Calculated properties

| Compound | Case | Theory | Remark | Result |
|---|---|---|---|---|
| C₃-back-bonded Si dangling bond near the polar-face interfaces of nitrided SiO$_{2}$ with 4H-SiC | 0.7 Å into the 4H-SiC from interface 1, the Si face, (0001), of 4H-SiC against nitrided SiO2, total charge 0, reaction: Si• + HCl → Si-Cl + H | r2SCAN+rVV10 | one path at one site in one model; not checked against measurements | activation energy of the forward reaction 0.14 eV; back-reaction barrier, E$_{b}$,rev 0.61 eV; E$_{FS}$ − E$_{IS}$ -0.47 eV |
| Si dangling bond with three Si back-bonds near the SiO$_{2}$/Si$_{0.75}$Ge$_{0.25}$(001) interface, the Si$_{0.75}$Ge$_{0.25}$ strained to Si | 0.8 Å into the Si0.75Ge0.25 from interface 2, total charge 0, reaction: Si-F → bare Si + F in a nearby bond | HISS | one path at one site in one model; the bonds that change differ from those named; not checked against measurements | activation energy of the forward reaction 2.80 eV |